DFT results

At the optB88-vdW level, monoclinic molybdenum sesquisulfide (Mo₂S₃) (P2₁/m) shows a spin magnetic moment μS on the molybdenum atom of 0.00 μ_B.
At the B3LYP level, GaMo4S8 (F-43m) shows a spin magnetic moment μS on the molybdenum atom of 0.18 μ_B.